Simulation summary

## trigonal Mg3SiGe2N6 (P31m), ordered, space group P31m, 33% unlike pairs
LDA results
remark: doubtful: it includes the strain energy of another functional's geometry
configurational energy relative to the ordered P31m structure containing 67% unlike pairs: 7.771 meV/atom